Computed values

ωB97M-V//ωB97X-D3(BJ) gives the gas-phase dissociation Ti(allyl)Cl3⁻ → Ti(allyl)Cl2⁻ + Cl (remark: not checked against measurements; a ground state's spin is unsure) an E_diss at 0 K of 4.50 eV.
ωB97M-V//ωB97X-D3(BJ) gives the gas-phase dissociation TiCpMe2⁻ → TiCpMe + CH3⁻ (remark: not checked against measurements) an E_diss at 0 K of 3.07 eV.
ωB97M-V//ωB97X-D3(BJ) predicts that the gas-phase dissociation Mo(NtBu)(NH2)2⁻ → Mo(NH2)2 + NtBu⁻ (remark: not checked against measurements) has an E_diss at 0 K of 4.94 eV.
ωB97M-V//ωB97X-D3(BJ) gives the gas-phase dissociation BBr3(NCMe)⁻ → BBr2(NCMe) + Br⁻ (NCMe: acetonitrile) (remark: not checked against measurements) an E_diss at 0 K of 1.12 eV.
ωB97M-V//ωB97X-D3(BJ) gives RuBr(CO)₄⁺ → Br⁺ + Ru(CO)₄ in the gas phase (remark: not checked against measurements) an E_diss at 0 K of 6.63 eV.
ωB97M-V//ωB97X-D3(BJ) gives the gas-phase dissociation CuCl(CNMe)⁺ → Cu(CNMe)⁺ + Cl (CNMe: methyl isocyanide) (remark: not checked against measurements; unsure, as CCSD(T) disagrees; the double hybrid and the other functionals disagree) an E_diss at 0 K of 1.62 eV.
ωB97M-V//ωB97X-D3(BJ) predicts that SeO⁻ → O⁻ + Se (gas phase) (remark: not checked against measurements) has an E_diss at 0 K of 4.25 eV.
ωB97M-V//ωB97X-D3(BJ) gives the gas-phase dissociation NbCl4(SMe)⁺ → NbCl4 + SMe⁺ (remark: not checked against measurements) an E_diss at 0 K of 2.30 eV.
ωB97M-V//ωB97X-D3(BJ) predicts that the splitting of SiCl₂(NH₃)⁺ in vacuum into neutral SiCl₂ and the NH₃ cation (remark: not checked against measurements) has an E_diss at 0 K of 3.10 eV.
ωB97M-V//ωB97X-D3(BJ) gives SiF₃Br⁻(g) → SiF₃⁻(g) + Br(g) (remark: not checked against measurements) an E_diss at 0 K of 2.08 eV.
ωB97M-V//ωB97X-D3(BJ) predicts that anion dissociation (GeF₂(OH)⁻ → GeF(OH) + F⁻, gas phase) (remark: not checked against measurements) has an E_diss at 0 K of 2.91 eV.
ωB97M-V//ωB97X-D3(BJ) predicts that the gas-phase dissociation Cu(hfac)(vtms)⁺ → Cu(hfac) + SiMe3(vinyl)⁺ (hfac: hexafluoroacetylacetonato, vtms: vinyltrimethylsilane) (remark: not checked against measurements; the double hybrid and the other functionals disagree) has an E_diss at 0 K of 2.59 eV.
ωB97M-V//ωB97X-D3(BJ) predicts that the gas-phase dissociation SnCl(OEt)⁺ → SnCl + OEt⁺ (rearranged) (remark: not checked against measurements) has an E_diss at 0 K of 0.49 eV.
ωB97M-V//ωB97X-D3(BJ) gives the gas-phase Br-loss channel [IrBr₂]⁺ → [IrBr]⁺ + Br (remark: not checked against measurements; a ground state's spin is unsure) an E_diss at 0 K of 2.42 eV.
ωB97M-V//ωB97X-D3(BJ) gives the gas-phase dissociation InMe2(SiH3)⁻ → InMe2 + SiH3⁻ (remark: not checked against measurements) an E_diss at 0 K of 1.90 eV.
ωB97M-V//ωB97X-D3(BJ) gives the gas-phase Br-loss channel [RuBr₂]⁺ → [RuBr]⁺ + Br (remark: not checked against measurements; a ground state's spin is unsure) an E_diss at 0 K of 1.91 eV.
ωB97M-V//ωB97X-D3(BJ) predicts that the gas-phase dissociation SnCl3(NiPr2)⁺ → SnCl2(NiPr2)⁺ (as loosely held pieces) + Cl (remark: not checked against measurements; the ion is at best metastable) has an E_diss at 0 K of 1.01 eV.
ωB97M-V//ωB97X-D3(BJ) gives the gas-phase dissociation Ru(C2Me2)(CO)4⁻ (in loosely held pieces) → Ru(C2Me2)(CO)3⁻ + CO (C2Me2: 2-butyne) (remark: not checked against measurements) an E_diss at 0 K of 0.43 eV.
ωB97M-V//ωB97X-D3(BJ) gives gas-phase Co⁻ loss from Co(SiH₃)⁻ with SiH₃ as the neutral fragment (remark: not checked against measurements; the double hybrid and the other functionals disagree; a ground state's spin is unsure) an E_diss at 0 K of 2.42 eV.
ωB97M-V//ωB97X-D3(BJ) gives the gas-phase dissociation MoO2Cl(OMe)⁻ → MoO2Cl⁻ + OCH3 (remark: not checked against measurements; unsure, as CCSD(T) disagrees; a ground state's spin is unsure) an E_diss at 0 K of 3.55 eV.
ωB97M-V//ωB97X-D3(BJ) gives loss of OH from gas-phase Pb(OH)₂⁺ to form Pb(OH)⁺ (remark: not checked against measurements) an E_diss at 0 K of 0.84 eV.
ωB97M-V//ωB97X-D3(BJ) gives the gas-phase dissociation SiMe2(NHSiMe3)⁻ → SiMe(NHSiMe3) + CH3⁻ (remark: not checked against measurements) an E_diss at 0 K of 3.07 eV.
ωB97M-V//ωB97X-D3(BJ) gives the gas-phase dissociation (SiMe2OMe)2O⁻ (in loosely held pieces) → CH3OSi(CH3)OSi(CH3)2OCH3 + CH3⁻ (parent molecule: 1,3-dimethoxytetramethyldisiloxane) (remark: not checked against measurements; the ion is at best metastable) an E_diss at 0 K of 3.68 eV.
ωB97M-V//ωB97X-D3(BJ) gives the gas-phase dissociation CoOF2⁻ → CoOF⁻ + F (remark: not checked against measurements; unsure, as CCSD(T) disagrees) an E_diss at 0 K of 4.21 eV.